First-principles data

Task: estimate the transition-state theory on r²SCAN+rVV10 result for the reaction O-SiH2(NHtBu)* + H2O2 → O-SiH(NHtBu)(OH)* + H2O (oxidant's insertion; following O-H* + SiH2(NHtBu)2 → O-SiH2(NHtBu)* + tBuNH2; the grafted Si is bonded to one O of the surface) on (101) face of α-cristobalite (SiO$_{2}$) bearing 4.9 single silanols (≡Si–OH) per square nanometre (1.63 nm² surface cell) (remark: not checked against measurements).
Answer: log10 of the rate constant of crossing the barrier in s⁻¹ (from the adsorbed state, 300 °C) 2.6 and log10 of the rate constant of crossing the barrier in s⁻¹ (from the adsorbed state, 400 °C) 4.0